Nb3Fe in C2/m / DFT-PBEsol / cell parameter a 6.273 Å / b-axis length 6.270 Å / length of lattice vector c 3.172 Å / density ρ 8.906 g cm⁻³ / mean nearest-neighbour distance 2.725 Å / average distance between Fe and its 8 nearest neighbours 2.726 Å
Fe<sub>5</sub>Ga in Cmmm, -0.8% biaxial strain in the (001) plane / DFT-r2SCAN / cell parameter a 3.949 Å / b-axis length 11.81 Å / length of lattice vector c 3.103 Å / density ρ 8.011 g cm⁻³ / mean nearest-neighbour distance 2.489 Å / shortest Ga nearest-neighbour distance 2.511 Å
spinel Sn<sub>3</sub>N<sub>4</sub> / DFT-r2SCAN (remark: doubtful) / cell parameter a 9.037 Å; vs experiment: a = 9.037 Å (γ, spinel)
GeSiC2 in P-6m2, at 3 GPa / r2SCAN+D3(BJ) / cell parameter a 3.135 Å / length of lattice vector c 6.486 Å / density ρ 3.753 g cm⁻³ / mean nearest-neighbour distance 1.810 Å / shortest Ge nearest-neighbour distance 1.810 Å / longest Ge–neighbour distance in the first coordination sphere 1.810 Å
CsCl-type KH in Pm-3m / DFT-r2SCAN / cell parameter a 3.365 Å / density ρ 1.747 g cm⁻³ / mean nearest-neighbour distance 2.915 Å / shortest H nearest-neighbour distance 2.915 Å / longest H–neighbour distance in the first coordination sphere 2.915 Å; vs experiment: KH (rock salt, Fm-3m): density = 1.43 g/cm³ (X-ray density)
KAgAsCl6 in C2 / DFT-r2SCAN / cell parameter a 7.054 Å / b-axis length 11.37 Å / density ρ 2.739 g cm⁻³ / mean nearest-neighbour distance 2.480 Å / conventional unit cell angle β 95.04 °
cubic InN, at 7.5 GPa / DFT-r2SCAN / cell parameter a 4.920 Å / density ρ 7.186 g cm⁻³ / mean nearest-neighbour distance 2.130 Å / shortest N nearest-neighbour distance 2.130 Å / longest N–neighbour distance in the first coordination sphere 2.130 Å / ΔV/V -4.698 %; vs experiment: InN (cubic, F-43m) at ambient pressure: density = 6.97 g/cm³ (X-ray); InN (zincblende, F-43m) at ambient pressure: a = 5 Å (298 K)
Pd2CuSn in I4/mmm, -1.5% biaxial strain in the (010) plane / DFT-r2SCAN / cell parameter a 4.094 Å / length of lattice vector c 7.293 Å / density ρ 10.74 g cm⁻³ / mean nearest-neighbour distance 2.741 Å / shortest Pd nearest-neighbour distance 2.741 Å / longest Pd–neighbour distance in the first coordination sphere 2.954 Å; vs experiment: unstrained Pd2CuSn (cabriite, Pmmm): density = 10.7 g/cm³ (calculated from measured cell, X-ray)